9.7 nm⁻² geminal-silanol α-quartz SiO2(0001) modified by Cl replacement of OH at 9.7 nm⁻², recoil ejection of SiCl3 from the surface, one run with SiCl3 recoiling as a unit at an initial 15.58 eV along the outward normal, bound to the surface by 1 Si–O bond, its Si starting 1.94 Å below the uppermost atom, 1.44 nm² supercell at 0 K | r2SCAN molecular dynamics | kinetic energy of the SiCl3 along the normal (at 12.5 fs): 13.82 eV | kinetic energy of the SiCl3 along the normal (at 24.04 fs): 11.23 eV | kinetic energy of the SiCl3 along the normal (at 36.37 fs): 8.35 eV | kinetic energy of the SiCl3 along the normal (at 52.99 fs): 5.27 eV | kinetic energy of the SiCl3 along the normal (at 72.79 fs): 2.71 eV | kinetic energy of the SiCl3 along the normal (at 111.79 fs): 0.24 eV